Calculated properties

GGA-PBE predicts that AgBrPSc (R3m) has a total (electronic + ionic) dielectric constant of 17.2.